Formula & System & Functional & Remark & Result \\
\hline
gaseous Sn(NEtMe)2 & name: bis(ethylmethylamido)tin & ωB97M-V//ωB97X-D3(BJ) & - & Sn 5p character of the excess-electron orbital in the relaxed anion 86 %; N 2p character of the excess-electron orbital in the relaxed anion 8 %; root-mean-square (RMS) radius of the orbital occupied by the extra electron in the geometry-optimized anion 2.4 Å \\
gaseous SnHMe & name: hydrido(methyl)tin & ωB97M-V//ωB97X-D3(BJ) & - & Sn 5p character of the excess-electron orbital in the relaxed anion 98 %; root-mean-square (RMS) radius of the orbital occupied by the extra electron in the geometry-optimized anion 2.2 Å \\
gaseous SnMe2Cl2 & name: dichlorodimethyltin & ωB97M-V//ωB97X-D3(BJ) & - & Sn 5p character of the excess-electron orbital in the relaxed anion 37 %; Cl 3p character of the excess-electron orbital in the relaxed anion 25 %; Sn 5s character of the excess-electron orbital in the relaxed anion 23 %; C 2p character of the excess-electron orbital in the relaxed anion 8 %; root-mean-square (RMS) radius of the orbital occupied by the extra electron in the geometry-optimized anion 2.2 Å \\
gaseous SnHEt2 & name: diethylhydridotin & ωB97M-V//ωB97X-D3(BJ) & - & Sn 5p character of the excess-electron orbital in the relaxed anion 59 %; Sn 5s character of the excess-electron orbital in the relaxed anion 19 %; C 2p character of the excess-electron orbital in the relaxed anion 12 %; H 1s character of the excess-electron orbital in the relaxed anion 6 %; root-mean-square (RMS) radius of the orbital occupied by the extra electron in the geometry-optimized anion 2.0 Å \\
gaseous SnH(NMe2) & name: (dimethylamido)hydridotin & ωB97M-V//ωB97X-D3(BJ) & - & Sn 5p character of the excess-electron orbital in the relaxed anion 90 %; N 2p character of the excess-electron orbital in the relaxed anion 7 %; root-mean-square (RMS) radius of the orbital occupied by the extra electron in the geometry-optimized anion 2.4 Å \\
gaseous SnHCl2 & name: dichlorohydridotin & ωB97M-V//ωB97X-D3(BJ) & - & Sn 5p character of the excess-electron orbital in the relaxed anion 38 %; Sn 5s character of the excess-electron orbital in the relaxed anion 24 %; Cl 3p character of the excess-electron orbital in the relaxed anion 21 %; H 1s character of the excess-electron orbital in the relaxed anion 15 %; root-mean-square (RMS) radius of the orbital occupied by the extra electron in the geometry-optimized anion 2.0 Å \\
gaseous SnMeEt & name: ethyl(methyl)tin & ωB97M-V//ωB97X-D3(BJ) & - & Sn 5p character of the excess-electron orbital in the relaxed anion 95 %; root-mean-square (RMS) radius of the orbital occupied by the extra electron in the geometry-optimized anion 2.3 Å \\
gaseous SnMe(NH2)3 & name: triamido(methyl)tin & ωB97M-V//ωB97X-D3(BJ) & the ion is at best metastable & Sn 5p character of the excess-electron orbital in the relaxed anion 31 %; N 2p character of the excess-electron orbital in the relaxed anion 29 %; Sn 5s character of the excess-electron orbital in the relaxed anion 19 %; H 1s character of the excess-electron orbital in the relaxed anion 5 %; fraction of the relaxed anion's excess-electron orbital outside the occupied free-atom shells 10 %; root-mean-square (RMS) radius of the orbital occupied by the extra electron in the geometry-optimized anion 2.4 Å \\